Computed values

r2SCAN+DMFT at 600 K predicts that Cu3GeO4 (space group R3m) (double counting: following, bands: r2scan, kelvin: 600) (remark: with mostly assumed scattering) has a paramagnet's electronic thermal conductivity at 600 K by DMFT of 1.6 W/(m K).
r2SCAN+DMFT at 600 K with a fixed double counting gives Fe3PdAs8 (space group P2/m) (remark: with mostly assumed scattering) a paramagnet's electronic thermal conductivity at 600 K by DMFT of 5.9 W/(m K).
r2SCAN+DMFT at 600 K gives rutile NbO2 (space group P42/mnm) (double counting: following, bands: r2scan, kelvin: 600) (remark: with mostly assumed scattering) a paramagnet's electronic thermal conductivity at 600 K by DMFT of 34.7 W/(m K).
r2SCAN+DMFT at 600 K with a fixed double counting predicts that CoNiB (space group Fmmm) (double counting: fixed, bands: r2scan, kelvin: 600) (remark: with mostly assumed scattering) has a paramagnet's electronic thermal conductivity at 600 K by DMFT of 29.5 W/(m K).
r2SCAN+DMFT at 600 K with a fixed double counting predicts that Hf2Co3Ni (space group R-3m) (double counting: fixed, bands: r2scan, kelvin: 600) (remark: with mostly assumed scattering) has a paramagnet's electronic thermal conductivity at 600 K by DMFT of 25.6 W/(m K).
r2SCAN+DMFT at 600 K with a fixed double counting predicts that Ba3Ti3H2O7 (space group P4/mmm) (double counting: fixed, bands: r2scan, kelvin: 600) (remark: with mostly assumed scattering) has a paramagnet's electronic thermal conductivity at 600 K by DMFT of 5.2 W/(m K).
r2SCAN+DMFT at 600 K predicts that IrMo2O6 (space group P42/mnm) (double counting: following, bands: r2scan, kelvin: 600) (remark: with mostly assumed scattering) has a paramagnet's electronic thermal conductivity at 600 K by DMFT of 8.6 W/(m K).
r2SCAN+DMFT at 600 K predicts that Cu2GaO4 (space group R-3m) (double counting: following, bands: r2scan, kelvin: 600) (remark: with mostly assumed scattering) has a paramagnet's electronic thermal conductivity at 600 K by DMFT of 8.8 W/(m K).
r2SCAN+DMFT at 600 K with a fixed double counting predicts that BaRu2Sb2 (space group I4/mmm) (double counting: fixed, bands: r2scan, kelvin: 600) (remark: with mostly assumed scattering) has a paramagnet's electronic thermal conductivity at 600 K by DMFT of 18.0 W/(m K).
r2SCAN+DMFT at 600 K gives NaLaRh2O6 (space group Pmn21) (double counting: following, bands: r2scan, kelvin: 600) (remark: with mostly assumed scattering) a paramagnet's electronic thermal conductivity at 600 K by DMFT of 4.1 W/(m K).
r2SCAN+DMFT at 600 K predicts that AgNiCoPdO4 (space group P2/m) (double counting: following, bands: r2scan, kelvin: 600) (remark: with mostly assumed scattering) has a paramagnet's electronic thermal conductivity at 600 K by DMFT of 10.1 W/(m K).
r2SCAN+DMFT at 600 K gives orthorhombic CaVO3 (double counting: following, bands: r2scan, kelvin: 600) (remark: with mostly assumed scattering) a paramagnet's electronic thermal conductivity at 600 K by DMFT of 13.9 W/(m K).